{"formula": "La2Ni2Au", "sg": "Cmmm", "xc": "PET-OMat-S (machine-learned potential)", "B0 [GPa]": 71}
{"formula": "Ce2Co2SiGeH2", "sg": "P4mm", "case": "1/1 SL", "xc": "MACE-MPA-0 (machine-learned potential)", "B0 [GPa]": 95}
{"formula": "Zr2Fe3W", "sg": "R-3m", "xc": "GGA-PBEsol", "B0 [GPa]": 204}
{"formula": "UCuP2", "sg": "P4/nmm", "xc": "PET-OMat-S (machine-learned potential)", "B0 [GPa]": 113}